## adsorbate-free Ta(110), surface Ta atom (bonded to H and 10 Ta, and to Si of the adsorbate; 0.1 Å above the adsorbate-free surface's top heavy atom; one of 4 alike) beside the adsorbed product of the step Si2H6 → SiH3* + SiH3*, surface coverage 0.81 nm⁻²
r2SCAN+rVV10 results
remark: the product may have lower forms
r(Ta-H): 1.92 angstrom
d_min(Ta–Ta): 2.77 angstrom
largest bond length d(Ta–Ta): 3.40 angstrom
distance from surface Ta to the bonded Si atom of the adsorbate: 2.63 angstrom